DFT results

Q: What does PBEsol on HSE06 geometries give for interstitial H in diamond cubic Si in Fd-3m (charge 0, spin 1/2, about D3d symmetry, nucleus: Si with 4 Si at 2.35 to 2.36 Å, 5.69 Å from the atom with the most spin, mean of 6 alike) (remark: this charge is never the stable one; probably depends on the cell's size)?
A: The atomic spin population (Voronoi partitioning) is 0.011 electrons.

Task: estimate the DFT-HSE06 result for a Ru interstitial defect in monoclinic hafnium oxide (charge -1, spin 1/2, about C1 symmetry, nucleus: Hf with 7 O at 2.11 to 2.29 Å and 1 Ru at 2.72 Å, 2.72 Å from the atom with the most spin) (remark: this charge is never the stable one).
Answer: atomic spin population (Voronoi partitioning) -0.019 electrons and N_d↑ − N_d↓ in the atom's PAW sphere -0.017 electrons

Task: estimate the DFT-HSE06 result for a F interstitial defect adjacent to a substitutional F impurity at the O site in low quartz (silica) (charge -1, spin 1/2, about C1 symmetry, nucleus: Si with 3 O at 1.63 to 1.65 Å, with the most spin) (remark: this charge is never the stable one).
Answer: atomic spin population (Voronoi partitioning) 0.568 electrons, PAW-sphere s spin population of the atom 0.134 electrons, p-projected spin magnetization within the atom's PAW sphere 0.152 electrons and N_d↑ − N_d↓ in the atom's PAW sphere 0.017 electrons

Task: estimate the DFT-HSE06 result for a C monovacancy adjacent to a substitutional N impurity at the C site in 3C-silicon carbide (3C polytype, charge 0, spin 1/2, about Cs symmetry, nucleus: Si with 4 C at 1.88 to 1.89 Å, 3.06 Å from the atom with the most spin, mean of 2 alike).
Answer: atomic spin population (Voronoi partitioning) 0.014 electrons, PAW-sphere s spin population of the atom 0.002 electrons, p-projected spin magnetization within the atom's PAW sphere 0.006 electrons and N_d↑ − N_d↓ in the atom's PAW sphere 0.003 electrons

Task: estimate the r2SCAN on HSE06 geometries result for a substitutional Al impurity at the Si site in beta-silicon nitride in P63/m, no. 176 (charge 0, spin 1/2, about Cs symmetry, nucleus: Si with 4 N at 1.72 to 1.74 Å, 4.31 Å from the atom with the most spin, mean of 2 alike).
Answer: atomic spin population (Voronoi partitioning) -0.001 electrons

Q: What does PBEsol on HSE06 geometries give for an O monovacancy adjacent to a substitutional Al impurity at the Hf site in HZO in Pc, no. 7 (polar orthorhombic phase, Hf and Zr in alternate (001) planes, charge 0, spin 1/2, on the O site with 2 Hf and 2 Zr at a mean 2.19 Å, about C1 symmetry, nucleus: Hf with 7 O at 2.07 to 2.25 Å, 3.77 Å from the atom with the most spin)?
A: The atomic spin population (Voronoi partitioning) is 0.005 electrons.

Q: What does PBEsol on HSE06 geometries give for a P monovacancy adjacent to an In monovacancy in indium phosphide (charge -1, spin 1/2, about C3v symmetry, nucleus: P with 4 In at 2.53 to 2.58 Å, 2.53 Å from the atom with the most spin, mean of 3 alike) (remark: this charge is never the stable one)?
A: The atomic spin population (Voronoi partitioning) is 0.033 electrons.

Q: What does DFT-HSE06 give for a Si monovacancy adjacent to an O monovacancy in hafnon (hafnium silicate) (charge -3, spin 1/2, about Cs symmetry, nucleus: Si with 4 O at 1.63 Å, 2.93 Å from the atom with the most spin)?
A: The atomic spin population (Voronoi partitioning) is 0.009 electrons, the PAW-sphere s spin population of the atom is 0.005 electrons, the p-projected spin magnetization within the atom's PAW sphere is 0.002 electrons and the N_d↑ − N_d↓ in the atom's PAW sphere is 0.002 electrons.